Computed values

According to PET-MAD-S 1.6+D3(BJ) (machine-learned potential), alpha-PbO2-type F$_{2}$Mg has a total energy with respect to the rutile-type structure of 4.70 meV/atom.